First-principles data

Formula  Space group  Case  Theory  Result
Zr5BSb3  P63/mcm, #193  -  r²SCAN  states at Fermi level with spin-orbit coupling 0.31 per eV per atom
Sc3Co2Si4  C2/m, #12  -  r²SCAN  mean interband ε2 from 800 to 2500 nm 31
SrBe3O4  P-62c, #190  -  GW (G₀W₀@r2SCAN)  theoretical least direct gap 6.77 eV; quasiparticle weight at valence top 0.80; quasiparticle weight at conduction bottom 0.87; theoretical band gap with spin-orbit coupling 6.76 eV; theoretical least direct gap with spin-orbit coupling 6.76 eV
Hg2Tl6Te3  P-1, #2  -  r2SCAN+rVV10  states at Fermi level with spin-orbit coupling 0.11 per eV per atom
Ba2RhP  Amm2, #38  -  r2SCAN+rVV10  interband ε2 (3 eV) 9.5; interband ε2 (5 eV) 7.5
Co6NiAs4  P-6m2  -  r²SCAN  magnetisation 0.20 T; spin polarisation at Fermi level -29 %
anti-ThCr2Si2-type Dy2BiO2  -  -  r²SCAN  states at Fermi level with spin-orbit coupling 0.10 per eV per atom
tavorite V(PO4)F  -  -  r2SCAN+U  bulk over shear modulus 1.40; longitudinal sound speed 6.82 km/s; transverse sound speed 4.13 km/s; mean sound speed 4.57 km/s; Debye temperature 601 K; minimum lattice thermal conductivity 1.6 W/(m K)
NaPd6InO8  Pm-3  -  r²SCAN  mean Bader basin volume (Na) 8.1 Å³; mean Bader basin volume (Pd) 14.5 Å³; mean Bader basin volume (In) 11.4 Å³; mean Bader basin volume (O) 10.3 Å³
Y3Ru2Zn4  C2/m, #12  -  r²SCAN  field gradient Vzz (Ru) 6.55 ×10²¹ V/m²; field gradient's asymmetry (Ru) 0.09; quadrupole coupling size (Ru) 72.8 MHz; highest NQR line (Ru) 21.8 MHz
BaMoRuP2  I-4m2, #119  99Ru Mössbauer effect  r²SCAN  isomer shift against Ru metal (Ru) -0.41 mm/s; quadrupole coupling (Ru) 0.58 mm/s; field gradient Vzz (Ru) 7.44 ×10²¹ V/m²; field gradient's asymmetry (Ru) 0.00
Ta4Ru5Zn  P4/mmm, #123  -  r²SCAN  electrons per atom (filled shells, Ta 5d) 3.8; band centre from the Fermi level (filled shells, Ta 5d) -3.79 eV; electrons per atom (filled shells, Ru 4d) 7.4; band centre from the Fermi level (filled shells, Ru 4d) -3.48 eV; electrons per atom (filled shells, Zn 3d) 10; band centre from the Fermi level (filled shells, Zn 3d) -7.49 eV
Sr2YAsO6  Fm-3m  -  r²SCAN  gap slope with pressure 63.2 meV/GPa; theoretical gap slope with log volume -10.1 eV; hydrostatic bulk modulus 159 GPa
La2ScGaO6  P21/c, #14  -  r2SCAN + SOC  valence spin splitting 0.00 meV; valence spin splitting coefficient α 0.00 eV Å; conduction spin splitting 0.00 meV; conduction spin splitting coefficient α 0.00 eV Å
Ba2SrSbN  P4/mmm, #123  -  r2SCAN+rVV10  states at Fermi level with spin-orbit coupling 0.04 per eV per atom
HfZr2NbN  P4/mmm, #123  -  r²SCAN  wavelength (dip in reflectance) 480 nm; reflectance (dip in reflectance) 49 %
Ca4Pt3Ag  Pmm2, #25  -  r²SCAN  states at the Fermi level 0.26 per eV per atom
Sr3Mn2VO9  P2/c, #13  -  r2SCAN+U  electron mass (at 4° from [101]) 0.25 m_e; electron mass (at 24° from [10−1]) 2.1 m_e; electron mass (along b) 35 m_e
V2MnCo3Ga2  Pn-3m, #224  -  r²SCAN  elastic constant (C11) 265 GPa; elastic constant (C12) 133 GPa; elastic constant (C44) 148 GPa
Cs3Ca2PaSe6  C2/m, #12  -  r2SCAN+rVV10  mean Bader basin volume (Cs) 37.5 Å³; mean Bader basin volume (Ca) 14.3 Å³; mean Bader basin volume (Pa) 20.1 Å³; mean Bader basin volume (Se) 38.8 Å³
Y2MgRu2  C2/c  -  r²SCAN  resistivity times mean free path along worst axis 48.3 ×10⁻¹⁶ Ω m²; spin polarisation of current 8 %
Na2UPu2Se6  C2/m  -  r2SCAN+rVV10  field gradient Vzz (Na) -0.083 ×10²¹ V/m²; field gradient's asymmetry (Na) 0.31; quadrupole coupling size (Na) 0.209 MHz; highest NQR line (Na) 0.106 MHz
Pd9Pt2Zn  P4/mmm, #123  -  r²SCAN  states at the Fermi level per eV per atom of its element (Pd 4d) 1.24; states at the Fermi level per eV per atom of its element (Pt 5d) 1.32; states at the Fermi level per eV per atom of its element (Zn 3d) 0.010
HfRhSi2  Pnma, #62  -  r²SCAN  states at Fermi level with spin-orbit coupling 0.41 per eV per atom; cohesive energy with spin-orbit coupling 5.94 eV/atom